Fm-3m Cu(111)/Imma Ca3GeO(121) interface; r²SCAN+rVV10; shortest distance across: 2.58 Å; interface dipole: 2.60 eV
Cmcm InPO4(011)/Pbcn Rh2O3(100) heterojunction; r²SCAN+rVV10 with HSE06 band edges; valence offset (film less substrate): -1.72 eV; conduction offset (film less substrate): 0.24 eV